DFT results

| formula | space group | theory | remark | heat of formation [eV atom⁻¹] |
|---|---|---|---|---|
| TiP2S6 | Fdd2 | LAK | doubtful: it includes the strain energy of another functional's geometry | -0.76 |
| NbSeTe | P6_3mc | r²SCAN+rVV10 | - | -0.75 |
| ZrNb7N8 | Pmmm | DFT (PBE) | doubtful: it includes the strain energy of another functional's geometry | -1.26 |
| Sn5CdO6 | Pm | r²SCAN+D3(BJ) | - | -1.35 |
| BaSnHf2O6 | Pmm2 | SevenNet-0 (machine-learned potential) | - | -2.99 |
| SnGeSi6 | P-42m | DFT-LDA | - | 0.07 |
| GeSSe | P3m1 | DFT-LDA | - | -0.23 |
| HfW2CN2 | P-3m1 | DFT (PBEsol) | - | -0.59 |
| Ti2YScO6 | P3m1 | vdW-DF | doubtful: it includes the strain energy of another functional's geometry | -3.28 |
| In3BN4 | Pm | DFT (PBEsol) | - | 0.01 |
| Hf2Ti2C3N | R-3m | DFT (PBEsol) | - | -1.23 |
| NbMoRh6 | P-6m2 | r²SCAN+rVV10 | doubtful: it includes the strain energy of another functional's geometry | -0.42 |
| La2ScAlO6 | P4/mmm | DFT (PBE) | - | -3.28 |
| Hf2CN | P4/mmm | DFT (PBE) | doubtful | -1.39 |
| HfNbSi | Pnma | DFT (PBE) | - | -0.73 |
| GaScO3 | C2/m | DFT (PBEsol) | - | -2.84 |